Simulation summary

formula & space group & system & theory & result \\
\hline
tetragonal Ba₃Hf₂O₇ & I4/mmm & (100)-oriented surface, outermost layer Ba₃Hf₂O₇, subsurface Ba₃Hf₂O₇ & r²SCAN & surface energy 1.11 J/m² \\
hexagonal Th₇Os₃ & P6₃mc & neutral vacant Os site, in the osmium-rich limit & r²SCAN & unrelaxed formation energy 2.10 eV; change of net moment 0.0 μB \\
monoclinic Ag₂HgGeS₄ & Pc & (010)-oriented surface, outermost layer 2 S, subsurface AgHg, from the bulk band edges & r²SCAN & electron affinity 5.08 eV \\
monoclinic Mg₂Ge₃O₈ & C2/m & (110)-oriented surface, outermost layer O, subsurface O and Mg, from the bulk band edges & r²SCAN & ionization potential 7.99 eV \\